Ta2ZnO6 [P4_2/mnm], C dopant on an O site (site 1 of 2), dopant: C, 8.33%; PBEsol+SOC; cell spin magnetic moment: 1.996 μ_B; largest single-site spin moment (m_max): 0.704 μ_B; largest single-atom μ_orb (magnitude): 0.003 μ_B